{"compound": "CoSc6Te2", "space_group": "No. 189", "method": "r²SCAN+rVV10", "spin polarisation of the current, negative for the minority spin [%]": 18, "root-mean-square Fermi velocity [10⁵ m/s]": 2.00, "lowest plasma frequency of any direction [eV]": 1.56, "resistivity times mean free path [10⁻¹⁶ Ω m²]": 22.9, "resistivity times mean free path, along the best axis [10⁻¹⁶ Ω m²]": 12.4, "resistivity times mean free path, along the worst axis [10⁻¹⁶ Ω m²]": 39.8}
{"compound": "TlScS2O8", "space_group": "No. 164", "method": "r²SCAN+rVV10", "volume [Å³ per atom]": 15}
{"compound": "GeN2H4", "space_group": "No. 60", "method": "the Bethe-Salpeter equation (on r²SCAN's bands)", "height of the first bright exciton above the lowest singlet [meV]": 1, "separation of the lowest singlet from the first that isn't dark [meV]": 1}
{"compound": "TaO2I2", "space_group": "No. 139", "method": "PBE", "net magnetic moment [μB per atom]": 0.0}
{"compound": "Ti3Ca4GeO12", "space_group": "No. 14", "method": "r2SCAN", "formation energy [eV per atom]": -3.2}
{"compound": "Bi4Na4Cs", "space_group": "No. 123", "method": "r²SCAN+rVV10", "width of the clear window above the lowest plasmon [eV]": 0.00, "width of the hyperbolic range of photon energy [eV]": 0.52, "chroma C*": 7, "lightness L*": 89, "redness a*": -3, "yellowness b*": 6}
{"compound": "YAlSe3", "space_group": "C2/m", "method": "rev-vdW-DF2", "volume [Å³ per atom]": 27}
{"compound": "Ru2SrP2", "space_group": "No. 139", "method": "r²SCAN+rVV10", "density [g/cm³]": 6.44, "energy above competing phases [meV/atom]": -204, "cohesive energy [eV/atom]": 5.52, "states at Fermi level [per eV per atom]": 0.31}
{"compound": "CdGe2O5", "space_group": "No. 2", "method": "r2SCAN", "net magnetic moment [μB per atom]": 0.0}
{"compound": "MgSnS3", "space_group": "R-3", "method": "HSE06", "computed band gap [eV]": 2.3}
{"compound": "Sn2CdMgP4", "space_group": "No. 17", "method": "r2SCAN", "computed Kane energy of the transition across the least direct gap [eV]": 3.68, "computed height of the onset of absorption above the band gap [eV]": 0.13}
{"compound": "Cd2P3Cl", "space_group": "No. 15", "method": "an optimally tuned hybrid (PBE-based, with a spin-orbit correction)", "computed excess of the least direct gap over the band gap, by the optimally tuned hybrid [eV]": 0.41}